[SOGGA11] ScZr4Ni5Sn5 (R3m): D(E) averaged from about 0.4 eV below to about 0.4 eV above EF = 0.548 states/eV per atom
[r2SCAN+D3(BJ)-ATM] Ti3Nb2C2N3 (I4/mmm): D(E) averaged from about 0.4 eV below to about 0.4 eV above EF = 0.376 states/eV per atom